Computed values

When the etch step (*O)SiCl3 + HCl(g) + H2O(g) → *OH + H2O(g) + SiCl4(g) (HCl breaking the last Si-O back bond, with H2O as the proton's relay; once the site has reacted with 2 HCl) on α-cristobalite SiO2(101) at a single-silanol coverage of 4.9 groups/nm² (supercell cross-section 1.63 nm²) is calculated with HSE06-D3(BJ)//r2SCAN+rVV10 with a ωB97M-V cluster correction (remark: not checked against measurements; a proton is already shared or passed in the adsorbed state; other bonds change too), the combined adsorption energy E_ads of both molecules in the pre-reaction complex (negative if favourable) is -1.17 eV.